Simulation summary

formula & case & theory & remark & binding energy Eb of the germanium 3d5/2 level with respect to the vacuum level of the surface without adsorbates (calibrated to one measured line) [eV] & Ge 3d5/2 chemical shift referenced to the substrate's own Ge 3d5/2 line [eV] & initial-state contribution to the substrate-referenced germanium 3d5/2 binding-energy shift [eV] & relaxation contribution to the Ge 3d5/2 chemical shift with respect to the substrate peak [eV] \\
\hline
bare Ge(100), with buckled dimers (p(2×2)) & surface Ge atom (bonded to 3 Ge, and to Hf of the adsorbate; 0.4 Å below the adsorbate-free surface's top heavy atom) beside the adsorbed product of the step Hf(NMe2)3* → Hf(NMe2)2* + NMe2* (earlier: Hf(NMe2)4 dissociates at its bond to NMe2), coverage 0.78 per nm² & r2SCAN ΔSCF on r2SCAN+rVV10 geometries & its lab check passed, but had no case like this; a 3p hole stands in for the 3d one; the product may have lower forms & 33.53 & -0.27 & -0.26 & -0.01 \\